First-principles data

Task: estimate the GGA-PBEsol result for a (001) slab of face-centered cubic Li (15.1 Å thick film).
Answer: surface energy per unit area 0.52 J/m2